First-principles data

Within DFT (r2SCAN), Cu3 F17 Zr2 (R-3m, rhombohedral) is found to have a V/N of 14.3 Å³/atom.